Simulation summary

compound & case & theory & remark & log10 of the net rate per site in s⁻¹ at 150 °C, ignoring competing reactions & log10 of the net rate per site in s⁻¹ at 250 °C, ignoring competing reactions & log10 of the net rate per site in s⁻¹ at 350 °C, ignoring competing reactions \\
\hline
amorphous HfO$_{2}$ film surface with an areal OH density of 6.7/nm² & reaction HfCl4 → HfCl3* + Cl* at a full inhibitor layer of methanesulfonic acid (bound by MeSO3H + OH* → CH3SO3* + H2O; 4.2 per nm²), less one molecule per cell,, 1.19 nm² cell, gas at 10 Pa & transition-state theory on r2SCAN+rVV10 & not checked against measurements; one patch of a glass that a learned potential made; other bonds change too; the product can fall back, so it assumes a further step that takes 1 s; the reference layer relaxed to a lower form; with estimated vibrations & -9.1 & -9.0 & -9.7 \\